| Formula | Symmetry | Theory | Remark | Maximum zone-center phonon frequency (no LO-TO splitting) [cm-1] |
|---|---|---|---|---|
| AlAuHf | P-62m | MACE-MPA-0 (machine-learned potential) | without LO-TO splitting | 310 |
| MnSnAgTe3 | P21/m | DFT-PBEsol | without LO-TO splitting | 172 |